DFT-PBEsol predicts that ordered Sn0.5Si0.5O2 in Cmmm, no. 65 (remark: without LO-TO splitting) has a highest optical phonon frequency at Γ of 826 cm⁻¹. SevenNet-0 (machine-learned potential) gives V2Zr in Fd-3m, no. 227 (constrained to the ZrFe2 lattice) (remark: without LO-TO splitting) a highest optical phonon frequency at Γ of 240 cm⁻¹. MACE-MPA-0 (machine-learned potential) predicts that B2 AuTi (remark: without LO-TO splitting) has a highest optical phonon frequency at Γ of 121 cm⁻¹. PET-OMat-S (machine-learned potential) predicts that ClCs2I5Sn in I4mm, no. 107 (remark: without LO-TO splitting) has a highest optical phonon frequency at Γ of 246 cm⁻¹.